| formula | system | method | remark | result |
|---|---|---|---|---|
| Mg and Si co-doped wurtzite GaN (8.33% and 8.33% of cation sites, respectively) | film orientation (0001), 0% biaxial strain, Ga40Mg4Si4N48 simulation cell, one quasi-random structure | DFT (LDA) | not checked against measurements | longitudinal sound speed along c at open circuit 8.23 km/s |
| gas-phase reaction SiH3(OSiMe3) → SiH2 + SiMe3(OH) | - | ωB97M(2)//PBE0-D3(BJ) | not checked against measurements | reaction enthalpy at 298 K 331.3 kJ/mol |
| amorphous InGaZnO4 with a low mass density of 5.24 g cm⁻³ | O atom (bonded to 1 In, 1 Ga and 1 Zn at 1.85 to 2.21 Å), defect-free, melt-quenched sample 1 | LAK on r2SCAN geometries | such values missed their lab check; a learned potential made the glass | quadrupole coupling C_Q of ¹⁷O 4.39 MHz |
| stepped Si(001)-(2×1) with rebonded SB steps, H-terminated except at the reaction site | reaction Ge2H6(g) → GeH3* + GeH3* (dissociative adsorption) at two neighbouring rebonded atoms at a step's foot (bare Si and bare Si), periodic surface cell, 4.73 nm² | r2SCAN+rVV10 | not checked against measurements | adsorption energy before reaction (negative if bound) -0.42 eV; reaction energy (from the separated reactants to the product, at the best site found) -2.73 eV |
| tetragonal (P42/nmc) HfO2 co-doped with Gd on 6.25% and Si on 3.12% of the cation sites, with compensating vacancies on 1.56% of the O sites | zero pressure, one Hf29Gd2SiO63 SQS | DFT (LDA) | not checked against measurements; the cell is held, and may deform if free | mean optical permittivity 5.10 |
| gaseous Al(acac)2 | name: bis(acetylacetonato)aluminium | B2GP-PLYP-D3(BJ)//ωB97X-D3(BJ) | not checked against measurements; a ground state's spin is unsure | adiabatic electron affinity 1.05 eV; anion vertical detachment energy 1.30 eV |
| Cu(111) (clean surface) | tricarbonyl(trimethylenemethane)ruthenium adsorbed on a full inhibitor layer of benzotriazole (bound by benzotriazole → C6H4N3* + ½ H2; 4.7 per nm²), simulation cell cross-section 1.48 nm² | rev-vdW-DF2//r2SCAN+rVV10 | not checked against measurements | molecular adsorption energy (negative if bound) -0.36 eV |
| gaseous InCl2I⁺ | doublet, cation of: dichloroiodoindium | ωB97X-D3(BJ) | - | harmonic wavenumber (mode 1 of 6 in ascending order) 34 cm-1; harmonic wavenumber (mode 2 of 6 in ascending order) 82 cm-1; harmonic wavenumber (mode 3 of 6 in ascending order) 89 cm-1; harmonic wavenumber (mode 4 of 6 in ascending order) 152 cm-1; harmonic wavenumber (mode 5 of 6 in ascending order) 388 cm-1; harmonic wavenumber (mode 6 of 6 in ascending order) 478 cm-1 |